Simulation summary

Mg2ZnTe3 (Cc), wavelength: 355, thickness: 2000, diameter: 80, bias: 5, gap: HSE06, bands: semilocal, hole mobility: 270 by a device simulation on DFT inputs (remark: with an input set by hand) → μh (photodiode) 270.0 cm2/V·s
lithium metasilicate (Li2SiO3) (Cmc2_1), wavelength: 193, thickness: 2000, diameter: 50, bias: 3, gap: HSE06, bands: semilocal, hole mobility: 1 by a device simulation on DFT inputs (remark: with an input set by hand) → μh (photodiode) 1.0 cm2/V·s